Relaxed structures from a DFT study of these cases:
- an O vacancy with 2 N in place of 2 O beside it near the interface of SiO2 on the polar faces of GaN
- an O vacancy near the interface of SiO2 on the polar faces of GaN

They can include metastable forms and reference structures, such as a clean host or a free molecule. Learned potentials proposed many of the starting structures, and made any amorphous part.

A periodic cell (Ga79H6N77O70Si33), relaxed in r2SCAN:
265
Lattice="11.4786 0 0 -0.4415 11.4701 0 0.483 -0.349 25.1699" pbc="T T T"
N 2.301 8.868 0.433
N 8.455 7.221 0.511
N 4.589 11.133 0.605
N 9.376 4.201 0.701
N 6.244 4.899 0.746
N 3.218 5.752 0.716
N 0.114 6.501 0.712
N 5.407 8.029 0.688
N 1.884 0.48 0.842
N 1.004 3.486 0.848
N 10.706 9.582 0.824
N 7.716 10.374 0.844
N 10.309 1.207 0.906
N 7.191 1.944 0.899
N 4.104 2.74 0.965
Ga 4.068 9.366 1.217
Ga 3.712 0.901 1.349
Ga 8.009 5.451 1.266
Ga 1.876 7.082 1.261
Ga 10.249 7.754 1.251
Ga 7.193 8.567 1.324
Ga 1.026 10.108 1.313
Ga 6.753 0.132 1.386
Ga 8.972 2.45 1.437
Ga 2.758 4.014 1.435
Ga 11.118 4.759 1.358
Ga 4.992 6.221 1.371
Ga 0.56 1.72 1.498
Ga 5.873 3.204 1.526
Ga 9.45 10.907 1.493
N 1.891 7.063 3.247
N 10.244 7.791 3.24
N 4.083 9.334 3.22
N 6.743 0.137 3.347
N 3.671 0.906 3.331
N 11.139 4.739 3.318
N 8.051 5.511 3.257
N 4.977 6.272 3.314
N 7.18 8.552 3.278
N 1.016 10.086 3.277
N 0.577 1.692 3.42
N 8.943 2.453 3.391
N 5.858 3.205 3.441
N 2.76 3.992 3.368
N 9.411 10.861 3.418
Ga 3.206 5.785 3.948
Ga 0.113 6.539 3.9
Ga 8.499 7.278 3.931
Ga 5.404 8.066 3.922
Ga 2.341 8.832 3.931
Ga 10.737 9.555 3.942
Ga 1.906 0.39 3.967
Ga 10.282 1.186 4.024
Ga 7.182 1.915 4.011
Ga 4.072 2.692 4.005
Ga 0.993 3.489 3.994
Ga 9.368 4.256 3.962
Ga 6.306 5.013 3.977
Ga 7.627 10.331 3.968
Ga 4.534 11.095 3.96
N 1.892 0.39 5.922
N 0.991 3.472 5.925
N 9.365 4.257 5.918
N 6.292 5.013 5.925
N 3.217 5.77 5.896
N 0.121 6.534 5.874
N 8.497 7.291 5.894
N 5.413 8.062 5.898
N 2.343 8.841 5.895
N 10.742 9.566 5.895
N 7.625 10.335 5.925
N 4.536 11.1 5.927
N 10.279 1.176 5.974
N 7.165 1.926 5.953
N 4.065 2.7 5.96
Ga 8.932 2.464 6.537
Ga 11.149 4.743 6.525
Ga 1.899 7.051 6.506
Ga 10.264 7.8 6.534
Ga 9.408 10.824 6.537
Ga 6.743 0.135 6.567
Ga 3.645 0.897 6.574
Ga 0.594 1.683 6.564
Ga 5.843 3.229 6.551
Ga 2.739 4.003 6.566
Ga 8.041 5.526 6.578
Ga 4.971 6.282 6.57
Ga 7.177 8.557 6.565
Ga 4.101 9.325 6.58
Ga 1.007 10.092 6.582
N 1.924 7.055 8.434
N 6.752 0.142 8.531
N 3.644 0.897 8.533
N 0.607 1.67 8.517
N 8.912 2.467 8.48
N 5.827 3.237 8.504
N 2.703 4.01 8.509
N 11.149 4.72 8.471
N 8.016 5.525 8.544
N 4.975 6.275 8.533
N 10.255 7.799 8.486
N 7.185 8.563 8.528
N 9.428 10.81 8.482
N 4.117 9.328 8.562
N 1.005 10.1 8.556
Ga 10.28 1.162 8.989
Ga 0.157 6.529 9.004
Ga 7.133 1.95 9.099
Ga 4.034 2.731 9.076
Ga 9.376 4.266 9.08
Ga 0.964 3.446 9.22
Ga 6.251 4.993 9.238
Ga 3.201 5.776 9.184
Ga 8.503 7.297 9.191
Ga 5.447 8.03 9.201
Ga 2.319 8.805 9.153
Ga 10.737 9.546 9.219
Ga 7.673 10.345 9.164
Ga 4.547 11.132 9.167
Ga 1.896 0.402 9.258
N 10.219 1.192 10.87
N 0.22 6.52 10.869
N 3.984 2.758 10.961
N 9.355 4.254 11.044
N 7.12 1.971 11.094
N 3.212 5.768 11.107
N 2.353 8.812 11.102
N 7.732 10.367 11.092
N 0.882 3.405 11.238
N 6.208 4.958 11.248
N 8.497 7.275 11.171
N 5.468 8.046 11.21
N 10.769 9.481 11.232
N 4.569 11.148 11.202
N 1.923 0.415 11.284
Ga 8.928 2.453 11.327
Ga 4.108 9.327 11.497
Ga 11.127 4.841 11.624
Ga 6.84 0.159 11.748
Ga 5.7 3.136 11.747
Ga 10.342 7.598 11.66
Ga 3.727 1.048 11.758
Ga 2.698 3.998 11.803
Ga 7.997 5.474 11.776
Ga 1.883 7.01 11.796
Ga 7.25 8.628 11.846
Ga 9.512 10.92 11.764
Ga 0.387 1.534 11.876
Ga 1.057 10.058 11.932
Ga 4.902 6.27 11.957
O 10.613 6.01 13.054
N 10.95 0.336 13.17
O 4.89 2.043 13.222
H 2.753 3.961 13.326
H 1.664 6.945 13.304
O 7.255 0.21 13.495
O 8.16 5.302 13.558
O 7.277 9.013 13.624
O 1.479 9.798 13.673
O 4.845 6.387 13.779
Si 9.605 5.486 14.241
Si 7.22 10.417 14.428
Si 10.315 0.453 14.704
Si 4.924 2.478 14.82
O 10.071 4.061 14.814
O 3.24 8.137 14.845
O 6.035 3.68 14.867
Si 2.425 9.53 14.932
O 3.571 10.7 14.94
O 8.738 10.787 14.961
Si 3.982 6.72 15.107
O 3.469 2.969 15.315
O 2.856 5.558 15.324
O 9.688 6.691 15.325
O 6.125 10.35 15.625
O 0.937 3.698 15.661
O 5.402 1.264 15.762
N 10.669 1.554 15.783
Si 2.466 4.104 15.922
Si 10.891 3.172 15.95
O 7.383 5.845 16.048
Si 4.754 11.139 15.971
Si 6.757 4.331 16.175
O 1.6 9.567 16.31
O 4.825 6.858 16.526
Si 8.569 6.902 16.463
O 8.26 8.492 16.629
O 7.849 3.285 16.715
O 10.56 9.88 16.834
O 5.589 4.49 17.292
O 10.306 3.593 17.448
O 2.625 4.157 17.509
Si 0.546 9.589 17.511
Si 9.064 9.651 17.455
O 4.289 10.81 17.48
O 8.116 10.947 17.664
Si 5.272 5.99 17.847
O 9.126 6.466 17.913
Si 8.822 3.249 18.026
O 0.552 8.155 18.284
O 0.964 10.78 18.542
O 6.598 6.469 18.693
O 8.648 1.831 18.778
Si 2.763 4.897 18.916
O 4.052 5.888 18.897
Si 4.927 -0.168 19.017
Si 8.059 0.34 18.96
O 9.435 9.214 18.983
O 6.465 0.304 19.134
O 8.284 4.36 19.102
Si 8.117 5.973 19.084
O 4.027 1.16 19.271
O 1.471 5.81 19.252
Si 0.999 7.316 19.602
O 2.972 3.679 19.939
O 4.077 10.049 19.994
Si 1.239 -0.116 20.057
O 1.666 1.437 20.24
O 2.26 8.096 20.247
Si 3.157 2.115 20.264
Si 9.47 10.116 20.339
O 8.202 11.11 20.309
O 8.589 6.622 20.481
O 10.75 11.089 20.496
O 11.229 7.163 20.646
Si 2.907 9.409 20.939
O 1.759 10.541 21.067
Si 9.767 7.38 21.296
O 9.466 8.966 21.462
O 3.967 2.196 21.659
O 5.352 0.042 22.329
O 3.266 8.948 22.466
Si 4.836 1.482 22.798
O 9.674 6.774 22.826
O 5.738 8.969 23.41
O 4.921 4.477 23.506
O 11.064 4.598 23.541
O 1.136 7.656 23.496
O 6.051 2.243 23.57
O 9.775 2.237 23.619
O 8.365 4.427 23.632
O 2.327 5.049 23.56
O 1.12 1.199 23.725
O 6.977 6.572 23.653
O 7.789 -0.234 23.804
O 4.279 6.918 23.798
O 8.321 8.647 23.831
Si 2.3 8.713 23.768
Ga 5.602 10.709 23.778
O 9.914 10.661 23.826
O 3.7 1.044 23.944
Ga 0.763 5.911 23.918
Si 8.533 7.061 23.938
O 1.643 10.208 23.868
Si 9.792 3.778 24.044
Ga 6.606 4.01 23.962
Ga 10.855 0.903 24.099
Si 3.777 5.391 24.087
Si 5.738 7.567 24.085
Si 2.312 0.289 24.249
Si 8.446 10.181 24.241
H 7.645 1.563 25.043
H 1.498 3.083 24.994
H 11.133 9.355 24.977
H 4.667 2.415 25.119

A periodic cell (Ga79H6N77O70Si33, charge +1, net moment 1 μB), relaxed in r2SCAN:
265
Lattice="11.4786 0 0 -0.4415 11.4701 0 0.483 -0.349 25.1699" pbc="T T T"
N 2.304 8.859 0.44
N 8.459 7.214 0.519
N 4.594 11.126 0.609
N 9.381 4.194 0.708
N 3.223 5.745 0.722
N 0.118 6.492 0.722
N 5.411 8.023 0.692
N 1.889 0.474 0.849
N 6.249 4.892 0.753
N 10.71 9.576 0.83
N 10.314 1.2 0.914
N 7.197 1.937 0.905
N 1.01 3.48 0.855
N 7.721 10.366 0.85
N 4.11 2.734 0.971
Ga 4.072 9.36 1.22
Ga 8.014 5.443 1.272
Ga 1.881 7.074 1.267
Ga 10.254 7.747 1.255
Ga 7.196 8.56 1.329
Ga 1.03 10.102 1.318
Ga 6.757 0.125 1.389
Ga 3.718 0.894 1.352
Ga 8.977 2.443 1.442
Ga 2.763 4.007 1.439
Ga 11.122 4.751 1.365
Ga 4.997 6.215 1.375
Ga 0.565 1.714 1.504
Ga 5.879 3.197 1.531
Ga 9.455 10.9 1.498
N 10.251 7.787 3.247
N 4.09 9.329 3.225
N 3.678 0.901 3.337
N 11.146 4.734 3.327
N 8.059 5.505 3.265
N 4.984 6.267 3.319
N 1.898 7.057 3.255
N 7.187 8.547 3.285
N 1.022 10.081 3.285
N 6.75 0.132 3.354
N 0.583 1.686 3.428
N 8.951 2.448 3.4
N 5.866 3.2 3.449
N 2.767 3.987 3.375
N 9.417 10.856 3.426
Ga 3.214 5.78 3.949
Ga 0.12 6.534 3.902
Ga 8.507 7.273 3.933
Ga 5.41 8.061 3.923
Ga 2.348 8.826 3.932
Ga 10.744 9.55 3.945
Ga 1.914 0.386 3.968
Ga 10.289 1.181 4.027
Ga 7.19 1.91 4.014
Ga 4.08 2.687 4.006
Ga 1.001 3.484 3.997
Ga 9.376 4.251 3.966
Ga 6.313 5.008 3.978
Ga 7.634 10.325 3.97
Ga 4.541 11.089 3.961
N 1.901 0.387 5.928
N 1.001 3.468 5.932
N 9.374 4.253 5.928
N 6.301 5.01 5.931
N 3.226 5.768 5.901
N 0.13 6.532 5.881
N 8.507 7.288 5.901
N 5.422 8.059 5.904
N 2.352 8.836 5.902
N 10.751 9.563 5.904
N 7.634 10.331 5.932
N 4.545 11.096 5.933
N 10.287 1.172 5.983
N 7.175 1.923 5.962
N 4.075 2.696 5.965
Ga 8.941 2.46 6.539
Ga 5.853 3.226 6.549
Ga 11.159 4.742 6.523
Ga 1.908 7.046 6.506
Ga 10.273 7.797 6.534
Ga 9.416 10.822 6.535
Ga 6.752 0.131 6.564
Ga 3.655 0.895 6.57
Ga 0.603 1.679 6.561
Ga 2.75 4 6.562
Ga 8.049 5.523 6.576
Ga 4.98 6.279 6.569
Ga 7.186 8.553 6.564
Ga 4.111 9.32 6.579
Ga 1.017 10.087 6.577
N 1.935 7.051 8.441
N 6.763 0.138 8.536
N 3.656 0.896 8.536
N 0.618 1.668 8.524
N 8.925 2.463 8.494
N 5.839 3.236 8.508
N 2.717 4.01 8.511
N 11.162 4.723 8.476
N 8.026 5.524 8.55
N 4.986 6.273 8.538
N 10.266 7.799 8.496
N 7.197 8.561 8.536
N 9.436 10.81 8.491
N 4.129 9.325 8.569
N 1.018 10.097 8.56
Ga 10.293 1.159 8.986
Ga 0.17 6.53 9.005
Ga 7.14 1.947 9.091
Ga 4.046 2.73 9.073
Ga 9.388 4.269 9.072
Ga 2.332 8.8 9.149
Ga 1.911 0.398 9.245
Ga 0.98 3.45 9.204
Ga 6.262 4.992 9.235
Ga 3.213 5.774 9.184
Ga 8.513 7.295 9.189
Ga 5.459 8.026 9.198
Ga 10.749 9.549 9.206
Ga 7.679 10.342 9.16
Ga 4.557 11.129 9.16
N 10.237 1.191 10.885
N 0.23 6.527 10.879
N 3.996 2.757 10.963
N 9.37 4.256 11.041
N 7.132 1.967 11.097
N 3.225 5.767 11.112
N 2.369 8.806 11.105
N 7.742 10.368 11.1
N 0.899 3.409 11.231
N 8.513 7.274 11.184
N 5.485 8.044 11.219
N 10.784 9.497 11.241
N 4.58 11.146 11.202
N 1.937 0.41 11.29
Ga 8.934 2.46 11.304
N 6.22 4.959 11.255
Ga 4.125 9.324 11.486
Ga 11.14 4.841 11.615
Ga 10.355 7.613 11.642
Ga 6.844 0.16 11.744
Ga 5.713 3.137 11.739
Ga 9.522 10.92 11.731
Ga 3.744 1.045 11.753
Ga 0.426 1.552 11.825
Ga 2.715 3.998 11.801
Ga 8.01 5.469 11.772
Ga 1.898 7.006 11.803
Ga 7.263 8.624 11.847
Ga 1.086 10.047 11.925
Ga 4.913 6.27 11.961
O 10.652 5.96 13.081
N 10.97 0.365 13.193
O 4.905 2.03 13.221
H 2.746 3.95 13.326
H 1.682 6.944 13.312
O 7.246 0.196 13.503
O 8.179 5.266 13.557
O 7.324 9.01 13.637
O 1.442 9.781 13.682
O 4.839 6.401 13.788
Si 9.612 5.483 14.242
Si 7.17 10.4 14.435
Si 10.299 0.352 14.678
Si 4.94 2.454 14.815
O 6.053 3.654 14.874
O 10.055 4.058 14.885
O 3.215 8.131 14.886
Si 2.394 9.522 14.941
O 3.536 10.698 14.941
O 8.675 10.828 15.043
Si 3.978 6.721 15.118
O 3.483 2.949 15.314
O 2.858 5.543 15.332
O 9.685 6.687 15.326
O 6.08 10.312 15.626
N 10.799 1.537 15.717
O 0.958 3.657 15.665
O 5.407 1.24 15.763
Si 2.505 4.088 15.929
Si 10.916 3.234 15.986
O 7.386 5.825 16.042
Si 4.716 11.122 15.98
Si 6.757 4.317 16.181
O 1.558 9.583 16.311
O 4.825 6.84 16.535
Si 8.565 6.885 16.468
O 8.257 8.474 16.647
O 7.859 3.274 16.732
O 10.527 9.916 16.851
O 5.591 4.471 17.296
O 10.306 3.41 17.488
O 2.623 4.127 17.514
Si 0.523 9.601 17.527
Si 9.043 9.632 17.491
O 4.25 10.8 17.486
O 8.094 10.932 17.692
Si 5.268 5.971 17.857
O 9.13 6.423 17.908
Si 8.776 3.203 18.077
O 0.522 8.166 18.291
O 0.936 10.798 18.549
O 6.604 6.444 18.692
O 8.596 1.791 18.816
Si 2.751 4.881 18.923
O 4.049 5.86 18.903
Si 4.879 -0.18 19.027
Si 8.012 0.294 19.004
O 9.421 9.192 19.007
O 6.423 0.274 19.149
O 8.3 4.344 19.128
Si 8.121 5.962 19.098
O 1.453 5.804 19.204
O 3.992 1.157 19.269
Si 0.986 7.303 19.596
O 2.933 3.668 19.951
O 4.03 10.041 19.999
Si 1.212 -0.124 20.079
O 2.255 8.064 20.239
O 1.653 1.42 20.281
Si 3.14 2.107 20.287
O 8.159 11.058 20.341
Si 9.454 10.098 20.366
O 8.59 6.62 20.483
O 10.709 11.106 20.486
O 11.225 7.131 20.643
Si 2.876 9.381 20.948
O 1.703 10.489 21.073
Si 9.774 7.36 21.314
O 9.49 8.948 21.482
O 3.978 2.194 21.66
O 5.351 0.035 22.332
O 3.255 8.926 22.466
Si 4.841 1.477 22.806
O 9.673 6.753 22.835
O 5.736 8.961 23.408
O 4.925 4.468 23.512
O 11.069 4.588 23.545
O 1.13 7.647 23.506
O 6.058 2.236 23.574
O 9.778 2.229 23.625
O 8.37 4.421 23.639
O 2.332 5.04 23.563
O 1.122 1.189 23.729
O 6.979 6.563 23.658
O 7.792 -0.245 23.806
O 4.28 6.911 23.803
O 8.327 8.636 23.835
Si 2.298 8.7 23.78
Ga 5.605 10.701 23.781
O 9.917 10.653 23.828
O 3.702 1.043 23.947
Ga 0.768 5.899 23.929
Si 8.533 7.05 23.949
O 1.654 10.201 23.874
Ga 6.61 4.004 23.97
Ga 10.858 0.896 24.107
Si 9.796 3.769 24.051
Si 3.781 5.382 24.093
Si 5.739 7.56 24.089
Si 8.45 10.172 24.247
Si 2.317 0.282 24.256
H 7.651 1.557 25.048
H 1.502 3.078 25.001
H 11.137 9.349 24.983
H 4.673 2.409 25.126

A periodic cell (Ga79H6N77O70Si33, charge +1, net moment 1 μB), relaxed in r2SCAN:
265
Lattice="11.4786 0 0 -0.4415 11.4701 0 0.483 -0.349 25.1699" pbc="T T T"
N 2.311 8.868 0.44
N 8.468 7.222 0.523
N 4.608 11.136 0.603
N 9.395 4.203 0.707
N 6.262 4.903 0.748
N 3.236 5.756 0.722
N 0.129 6.499 0.724
N 5.422 8.037 0.69
N 10.722 9.584 0.833
N 1.903 0.482 0.856
N 10.331 1.208 0.913
N 7.214 1.947 0.898
N 1.026 3.49 0.856
N 7.736 10.377 0.851
N 4.128 2.745 0.969
Ga 4.084 9.371 1.215
Ga 3.736 0.905 1.346
Ga 8.028 5.451 1.272
Ga 1.892 7.083 1.265
Ga 10.266 7.756 1.255
Ga 7.21 8.571 1.33
Ga 1.042 10.11 1.32
Ga 6.771 0.136 1.382
Ga 8.993 2.451 1.438
Ga 2.781 4.018 1.437
Ga 11.136 4.759 1.365
Ga 5.014 6.226 1.371
Ga 0.58 1.725 1.505
Ga 5.898 3.209 1.525
Ga 9.469 10.91 1.498
N 10.269 7.798 3.249
N 4.111 9.339 3.222
N 6.774 0.143 3.347
N 3.703 0.912 3.333
N 11.167 4.747 3.328
N 8.081 5.515 3.265
N 5.011 6.277 3.316
N 1.917 7.07 3.252
N 7.211 8.556 3.286
N 1.042 10.091 3.285
N 0.607 1.701 3.43
N 8.976 2.458 3.395
N 5.895 3.212 3.441
N 2.792 4 3.374
N 9.439 10.867 3.426
Ga 3.239 5.797 3.939
Ga 0.14 6.548 3.901
Ga 8.529 7.28 3.939
Ga 5.434 8.071 3.919
Ga 2.37 8.837 3.929
Ga 10.763 9.56 3.943
Ga 1.939 0.396 3.959
Ga 10.311 1.192 4.024
Ga 7.216 1.92 4.008
Ga 4.113 2.7 3.995
Ga 1.024 3.501 3.993
Ga 9.396 4.26 3.964
Ga 6.34 5.017 3.982
Ga 7.655 10.336 3.968
Ga 4.568 11.099 3.954
N 1.934 0.396 5.922
N 1.033 3.496 5.932
N 9.401 4.26 5.921
N 6.34 5.017 5.938
N 3.261 5.793 5.889
N 0.153 6.552 5.882
N 8.537 7.29 5.912
N 5.452 8.069 5.898
N 2.378 8.849 5.9
N 10.775 9.576 5.902
N 7.661 10.339 5.93
N 4.581 11.105 5.926
N 10.323 1.183 5.982
N 7.212 1.931 5.951
N 4.122 2.711 5.952
Ga 3.696 0.911 6.542
Ga 0.642 1.698 6.536
Ga 8.973 2.47 6.54
Ga 2.802 4.021 6.528
Ga 11.172 4.765 6.518
Ga 1.935 7.058 6.503
Ga 10.298 7.817 6.544
Ga 9.44 10.833 6.532
Ga 6.787 0.148 6.567
Ga 5.903 3.23 6.562
Ga 8.089 5.522 6.602
Ga 5.018 6.289 6.561
Ga 7.216 8.559 6.563
Ga 4.141 9.33 6.57
Ga 1.039 10.095 6.568
N 1.959 7.063 8.44
N 6.802 0.159 8.533
N 3.705 0.917 8.503
N 0.685 1.708 8.508
N 8.975 2.456 8.483
N 5.911 3.23 8.524
N 2.8 4.042 8.47
N 11.167 4.76 8.47
N 5.036 6.282 8.529
N 10.292 7.838 8.512
N 7.229 8.557 8.533
N 9.453 10.827 8.488
N 8.085 5.507 8.583
N 4.155 9.332 8.558
N 1.033 10.105 8.566
Ga 10.341 1.176 8.951
Ga 0.185 6.563 9.012
Ga 4.109 2.745 9.057
Ga 1.049 3.543 9.089
Ga 2.361 8.812 9.143
Ga 7.69 10.343 9.149
Ga 4.595 11.144 9.135
Ga 1.979 0.399 9.169
Ga 7.227 1.949 9.166
Ga 9.423 4.213 9.155
Ga 6.306 4.997 9.242
Ga 3.264 5.802 9.166
Ga 8.548 7.291 9.201
Ga 5.49 8.034 9.192
Ga 10.751 9.589 9.236
N 10.426 1.177 10.834
N 4.06 2.776 10.945
N 0.235 6.587 10.887
N 1.007 3.565 11.104
N 9.424 4.149 11.125
N 3.273 5.81 11.091
N 2.383 8.83 11.106
N 7.72 10.351 11.089
N 4.58 11.159 11.133
N 7.229 1.939 11.159
N 8.544 7.258 11.19
N 5.499 8.051 11.211
N 2.006 0.43 11.289
N 6.257 4.965 11.264
N 10.749 9.582 11.331
Ga 0.642 1.741 11.36
Ga 4.152 9.347 11.465
Ga 11.15 4.893 11.606
Ga 9.076 2.311 11.707
Ga 5.791 3.125 11.727
Ga 10.362 7.655 11.699
Ga 9.427 11.016 11.719
Ga 6.828 0.134 11.755
Ga 3.815 1.07 11.759
Ga 2.809 4.05 11.771
Ga 8.064 5.426 11.774
Ga 1.926 7.021 11.794
Ga 7.278 8.595 11.851
Ga 1.099 10.057 11.911
Ga 4.949 6.286 11.972
N 9.422 0.973 13.113
O 10.656 6.016 13.094
O 4.897 1.998 13.208
H 2.763 3.937 13.292
H 1.71 6.912 13.298
O 6.737 -0.184 13.52
O 8.196 5.242 13.563
O 7.286 8.808 13.674
O 1.308 9.745 13.683
O 4.763 6.4 13.795
Si 9.612 5.53 14.257
Si 6.903 10.147 14.478
Si 9.478 0.653 14.715
Si 4.93 2.37 14.816
O 6.057 3.559 14.883
O 10.095 4.149 14.944
O 3.094 8.082 14.928
Si 2.258 9.471 14.953
O 3.369 10.672 14.964
Si 3.886 6.674 15.129
O 8.323 10.773 15.136
O 3.481 2.881 15.317
O 2.79 5.461 15.317
O 9.613 6.753 15.318
N 10.52 1.535 15.607
O 5.392 1.122 15.732
O 0.947 3.483 15.697
O 5.84 10.042 15.694
Si 2.473 3.998 15.934
Si 10.868 3.179 15.984
O 7.346 5.772 16.033
Si 4.577 11.027 15.993
Si 6.737 4.26 16.187
O 1.408 9.528 16.309
O 4.742 6.765 16.545
Si 8.489 6.868 16.468
O 7.853 3.226 16.737
O 8.113 8.436 16.681
O 10.391 9.86 16.895
O 5.564 4.408 17.294
O 10.296 3.33 17.511
O 2.613 4.067 17.517
Si 0.394 9.582 17.54
Si 8.909 9.595 17.518
O 4.106 10.798 17.512
O 7.966 10.899 17.729
Si 5.22 5.903 17.862
O 9.082 6.393 17.894
Si 8.76 3.152 18.095
O 0.436 8.163 18.335
O 0.833 10.797 18.536
O 6.561 6.385 18.688
O 8.534 1.753 18.847
Si 2.692 4.835 18.922
O 4.018 5.777 18.927
Si 4.777 -0.177 19.042
Si 7.912 0.269 19.042
O 9.271 9.143 19.035
O 8.285 4.309 19.128
O 1.4 5.782 19.148
Si 8.087 5.925 19.094
O 6.321 0.278 19.163
O 3.896 1.162 19.28
Si 0.94 7.269 19.594
O 2.796 3.637 19.98
O 3.937 10.048 20.017
Si 1.112 -0.17 20.082
O 2.234 7.994 20.235
O 1.581 1.358 20.348
Si 3.049 2.085 20.322
Si 9.35 10.065 20.379
O 8.048 11.021 20.38
O 8.559 6.582 20.481
O 10.597 11.088 20.464
O 11.196 7.085 20.66
Si 2.799 9.338 20.942
O 1.567 10.382 21.057
Si 9.741 7.329 21.312
O 9.451 8.915 21.491
O 3.929 2.189 21.671
O 5.351 0.05 22.322
O 3.223 8.916 22.456
Si 4.832 1.487 22.799
O 9.655 6.737 22.839
O 5.73 8.971 23.4
O 4.93 4.482 23.508
O 11.078 4.591 23.543
O 1.11 7.661 23.525
O 9.787 2.232 23.628
O 6.053 2.25 23.555
O 8.375 4.418 23.638
O 2.337 5.056 23.566
O 1.135 1.201 23.735
O 6.978 6.57 23.662
O 7.801 -0.24 23.804
O 4.283 6.924 23.806
O 8.325 8.642 23.845
Si 2.288 8.706 23.785
Ga 5.612 10.714 23.766
O 9.926 10.658 23.826
Ga 0.769 5.906 23.93
O 1.658 10.212 23.88
O 3.715 1.043 23.959
Si 9.804 3.773 24.049
Ga 6.614 4.014 23.962
Si 8.531 7.055 23.956
Ga 10.871 0.9 24.105
Si 3.788 5.395 24.093
Si 5.743 7.574 24.087
Si 8.459 10.178 24.248
Si 2.326 0.291 24.265
H 7.672 1.567 25.041
H 1.517 3.087 25.002
H 11.149 9.355 24.986
H 4.691 2.419 25.123
